Computed values

When intermetallic La3Li3Bi4 (space group I-43d) is calculated with MACE-MPA-0 (machine-learned potential) (remark: without LO-TO splitting), the ω_max(Γ) is 380 cm⁻¹. When NaBaZrNbO6 (space group F-43m) is calculated with MACE-MPA-0 (machine-learned potential) (remark: without LO-TO splitting), the ω_max(Γ) is 816 cm⁻¹. We ran MACE-MPA-0 (machine-learned potential) on Cd3Be5S4Se4 (space group P3m1) (remark: without LO-TO splitting) and found that its ω_max(Γ) is 586 cm⁻¹. When PtAlNi (space group P3m1) is calculated with SevenNet-0 (machine-learned potential) (remark: without LO-TO splitting), the ω_max(Γ) is 413 cm⁻¹.